Crystal; System; Method; Remark; Stable charge state q for EF anywhere in the In0.5Ga0.5As band gap [e]
regular As-As bond with added H and F near the interface of Al2O3 on As-terminated In0.5Ga0.5As(001); 1.2 Å into the In0.5Ga0.5As from interface 1, the upper As-terminated (001) face of In0.5Ga0.5As against Al2O3; HSE06; "one site in one model; shallow levels aren't counted; includes a wider rearrangement of the stack"; 0.00